First-principles data

r2SCAN gives I substituting for Se (next to 1 Mn and 3 Sb) in MnSb4Se7 in C2/m (1 in 21) (remark: not the ground state; doubtful: the moment doesn't fit the electron count, so bands are partly filled on this k-mesh) a cell spin magnetic moment of 14.51 Bohr magnetons and a maximum local spin moment of 4.356 Bohr magnetons.
HSE06 predicts that the (110) surface of Co2Hf3Si4 in C2/m (10.7 Å film) has a density of states N(E) averaged over approximately E_F ± 0.2 eV of 0.378 states/eV per atom.
vdW-DF predicts that Sn2ZrS6 in C2/m has a theoretical band gap E_g of 0.96 eV.
r2SCAN gives a neutral B-site vacancy (VB) in Al₂BAs₃ in No. 119 (30 atoms/cell) a mean outward displacement of first-shell atoms from the defect site of 0.127 Å and a maximum displacement of a host atom from its unrelaxed position of 0.208 Å.
r2SCAN predicts that Cu2HgGeSSe3 in Cm has a shortest interatomic contact of 2.265 Å.
rVV10 predicts that an isolated sheet of NbZr₃Te₈ in No. 166 (1L) has a formation enthalpy of -0.58 eV atom⁻¹.
PBEsol gives Ag substituting for Pd (site 3 of 5) in Pd12Au3Bi in P4/mmm (1 in 24) a density of states N(E) averaged over approximately E_F ± 0.4 eV of 1.035 states/eV per atom.
HSE06 gives O substituting for Cl in Cs2SnCl4Br2 in I4/mmm (1 in 16) a substitutional energy of 1.89 eV.
rev-vdW-DF2 gives ZnLa₂Ca in No. 99 a theoretical band gap E_g of 0.00 eV.
BEEF-vdW predicts that neutral H in an interstitial position (Hᵢ) in Ba₄SbS₂ in No. 11 (28 atoms/cell) has a density of states N(E) averaged over approximately E_F ± 0.4 eV of 0.470 states/eV per atom.
PBEsol predicts that Cu replacing Zn (CuZn) (5-fold site) in Zn₃Pt₄ScSr₂ in No. 21 (site fraction 1/9) (remark: doubtful: it relaxed to a cell whose proportions differ from the given one's by over 8%) has a substitutional energy of 0.71 eV.
HSE12s gives the (110) surface of CoNi2Cu in P4/mmm (3.5 Å film) (remark: doubtful: it includes the strain energy of another functional's geometry) an E_surf of 1.04 J/m2.